Simulation summary

| Crystal | Symmetry | Theory | Magnetic moment per atom [μB per atom] |
|---|---|---|---|
| HgBa2O4 | #139 | DFT (r2SCAN) | 0.0 |
| Zr2CS2 | P-3m1 | r2SCAN+rVV10 | 0.0 |
| TaNbRe2 | Fm-3m | DFT (r2SCAN) | 0.0 |
| Mo2MgO4 | #227 | r2SCANh | 0.0 |
| Mg3Ta5Au4 | P4/mmm | DFT (PBEsol) | 0.0 |
| Hf6InN4 | #166 | DFT (PBEsol) | 0.0 |
| Hg3CdO4 | P-43m | DFT (r2SCAN) | 0.0 |
| AlZn2CuSe4 | #121 | DFT (r2SCAN) | 0.0 |